First-principles data

Compound  Case  Method  Strain energy [meV atom⁻¹]  Longitudinal stress in uniaxial tension (+) or compression (−) [GPa]
beta-nickel monoaluminide  +2% axial strain along [110] at fixed cross-section  PET-MAD-S 1.6 (machine-learned potential)  3.927  5.251